{"formula": "Ga2B2P3Sb", "sg": "R3m, no. 160", "xc": "HSE", "remark": "doubtful", "CBM effective mass [m_0]": 0.34}
{"formula": "Ru4CuPtAl6", "sg": "C2/m, no. 12", "xc": "GGA-PBEsol", "DOS near E_F (about ±0.4 eV) [states/eV per atom]": 0.212, "G_VRH [GPa]": 118.8, "Young's modulus (Voigt–Reuss–Hill average) [GPa]": 298.6, "frequency of the highest optical mode at Γ in the computed cell [cm^-1]": 372.1, "formation energy referenced to the Cmmm phases of Ru2PtAl3 and Ru2CuAl3 [meV atom⁻¹]": -16.88, "Poisson's ratio (Voigt–Reuss–Hill average)": 0.256}
{"formula": "Sc2HfPt2", "sg": "P-3m1, no. 164", "xc": "HSE", "atomic volume [Å^3/atom]": 21}
{"formula": "Sc2InGaN4", "sg": "Cmmm", "xc": "GGA-PBEsol", "Debye temperature from elastic constants [K]": 672.1}
{"formula": "Al2B2AsBi3", "sg": "C2, no. 5", "xc": "HSE", "E_f [eV atom⁻¹]": 0.3}
{"formula": "La2Cu2GeAl", "sg": "P-6m2, no. 187", "xc": "PET-OMat-S (machine-learned potential)", "frequency of the lowest Γ-point optical mode (negative values denote imaginary frequencies) [cm^-1]": 41.23}
{"formula": "In2SnS", "sg": "I-42d, no. 122", "case": "+1.5% biaxial strain in the (001) plane", "xc": "PET-OMat-S (machine-learned potential)", "remark": "without LO-TO splitting", "highest phonon wavenumber at q = 0 (without LO–TO splitting) [cm^-1]": 205}
{"formula": "LiCa2AlO4", "sg": "I-42m, no. 121", "xc": "HSE", "calculated band-gap energy [eV]": 5.0}
{"formula": "Zr4Ag", "sg": "I4/mmm, no. 139", "xc": "r²SCAN", "basal-plane ρ_e-ph at 300 K [μΩ·cm]": 54.55, "e-ph resistivity at 300 K (I ∥ c) [μΩ·cm]": 70.83, "total EPC strength λ": 0.628, "mean free path l_e of conduction electrons at 300 K [nm]": 3.526}
{"formula": "Na2YGaS4", "sg": "I-4, no. 82", "xc": "evGW@r²SCAN", "calculated band-gap energy [eV]": 5.5}
{"formula": "Nb6C2O3N", "sg": "Cm, no. 8", "xc": "HSE", "calculated band-gap energy [eV]": 0.0}
{"formula": "Ga4PAs3", "sg": "Pmm2, no. 25", "xc": "HSE", "E_f [eV atom⁻¹]": -0.5}
{"formula": "In6As5N", "sg": "P31m, no. 157", "case": "-1% biaxial strain in the (10-10) plane", "xc": "GFN1-xTB (tight binding)", "atomic volume [Å^3/atom]": 25}
{"formula": "La2TeS", "sg": "R-3m, no. 166", "xc": "HSE", "DOS near E_F (about ±0.2 eV) [states/eV per atom]": 0.237, "average electron speed at the Fermi level [10⁵ m/s]": 4.330}
{"formula": "V6RhSi", "sg": "Pm-3", "xc": "r²SCAN", "remark": "without LO-TO splitting", "highest phonon wavenumber at q = 0 (without LO–TO splitting) [cm^-1]": 336}
{"formula": "Ca2PbSb2", "sg": "Immm, no. 71", "xc": "WC", "DOS near E_F (about ±0.2 eV) [states/eV per atom]": 0.376}
{"formula": "CdI2-type GeI2", "sg": "P-3m1", "xc": "r²SCAN+rVV10", "remark": "without LO-TO splitting", "highest phonon wavenumber at q = 0 (without LO–TO splitting) [cm^-1]": 175}
{"formula": "ZrSeTe", "sg": "F-43m, no. 216", "xc": "r²SCAN", "bulk modulus [GPa]": 34}
{"formula": "ScGa4AlP6", "sg": "P3m1, no. 156", "xc": "HISS", "remark": "doubtful: the cell is unstable against strain in DFT", "bulk modulus [GPa]": 90}
{"formula": "CdYSn2", "sg": "P4/mmm, no. 123", "xc": "LDA", "atomic volume [Å^3/atom]": 23}
{"formula": "CdAlPSe", "sg": "R3m", "xc": "B3PW91", "calculated minimum direct band gap [eV]": 2.677}
{"formula": "MnPd5", "sg": "Cmmm, no. 65", "xc": "PET-OMat-S (machine-learned potential)", "frequency of the lowest Γ-point optical mode (negative values denote imaginary frequencies) [cm^-1]": 114.9}
{"formula": "In3AlAs2Sb2", "sg": "P3m1, no. 156", "case": "+2% uniaxial strain along [0001]", "xc": "PET-OMAD-S (machine-learned potential)", "frequency of the lowest Γ-point optical mode (negative values denote imaginary frequencies) [cm^-1]": 29.30}
{"formula": "dipotassium diselenide", "sg": "P63/mmc, no. 194", "case": "on the lattice of KTe", "xc": "r²SCAN", "frequency of the lowest Γ-point optical mode (negative values denote imaginary frequencies) [cm^-1]": 22.57}
{"formula": "In2GaAl2P5", "sg": "I-4m2, no. 119", "case": "+1.5% shear strain between [110] and [001]", "xc": "r²SCAN", "remark": "without LO-TO splitting", "highest phonon wavenumber at q = 0 (without LO–TO splitting) [cm^-1]": 443}
{"formula": "Ta3In3Al2", "sg": "P-62m, no. 189", "xc": "GGA-PBEsol", "E_f [eV atom⁻¹]": 0.1}
{"formula": "Sc2TeSeH2", "sg": "P-6m2, no. 187", "xc": "LDA", "E_f [eV atom⁻¹]": -1.3}
{"formula": "SrCaO2", "sg": "R-3m", "xc": "GGA-PBEsol", "frequency of the lowest Γ-point optical mode (negative values denote imaginary frequencies) [cm^-1]": 138.4, "mean electronic dielectric constant ε_∞": 3.894, "direction-averaged lattice contribution to the thermal conductivity at 300 K [W/m·K]": 7.752, "phonon thermal conductivity κ_ph in the plane normal to c at 300 K [W/m·K]": 7.878, "lattice thermal conductivity in the c direction at 300 K [W/m·K]": 7.499, "mean κ_lat of the monoisotopic crystal at T = 300 K [W/m·K]": 7.800}
{"formula": "TiRu2P2", "sg": "I4/mmm, no. 139", "case": "on the lattice of ScRu2P2", "xc": "r²SCAN", "c-axis resistivity scaling figure of merit (ρ_0λ) [10⁻¹⁶ Ω m²]": 9.712}
{"formula": "ScRhZn4", "sg": "F-43m, no. 216", "xc": "LDA", "calculated minimum direct band gap [eV]": 0.572}
{"formula": "Au4BP", "sg": "P4/mmm, no. 123", "xc": "HSE", "remark": "doubtful: it includes the strain energy of another functional's geometry", "E_f [eV atom⁻¹]": 0.5}
{"formula": "FrCdICl2", "sg": "P4/mmm", "xc": "r²SCAN", "E_f [eV atom⁻¹]": -1.6}